Simulation summary

Within PET-OMAD-S (machine-learned potential), Mg₄Na₂KCsP₄ (space group I4mm) is found to have a heat of formation of -0.60 eV per atom.
Within r²SCAN, FeCaAs₂O₆ (space group R3) is found to have a heat of formation of -1.65 eV per atom.
Lu₂CN₂O₂ (space group P6₃/mmc) was studied in SCAN, where its heat of formation equals -2.41 eV per atom.
WLi₄Cs₂O₆ (space group P-3m1) was studied in HSE, where its heat of formation equals -1.88 eV per atom.
RhTa (space group R-3m) was studied in r2SCAN-L (remark: doubtful: it includes the strain energy of another functional's geometry), where its heat of formation equals -0.18 eV per atom.
InCuSbO₄ (space group Imma) was studied in PBEsol+D3(BJ) (remark: doubtful: it includes the strain energy of another functional's geometry), where its heat of formation equals -1.12 eV per atom.
Within optPBE-vdW, U2Mo (space group I4/mmm) is found to have a heat of formation of 0.06 eV per atom.
Within GGA-PBEsol, IrAlF6 (space group R-3) is found to have a heat of formation of -2.35 eV per atom.
Within GGA-PBEsol, Ba4Mg3Cd (space group P4/mmm) is found to have a heat of formation of -0.13 eV per atom.
In experiments on ZrO2 (phase not stated), the formation enthalpy is -1090 kJ/mol (298 K). zirconia (space group P4₂/nmc) was studied in GGA-PBEsol, where its heat of formation equals -3.54 eV per atom.
Within r2SCAN+D3(BJ), Ta₂Te₉ (space group C2/c) is found to have a heat of formation of -0.24 eV per atom.
Within PET-MAD-S 1.6 (machine-learned potential), In₂Au₄SbBi (space group Cmme) is found to have a heat of formation of -0.07 eV per atom.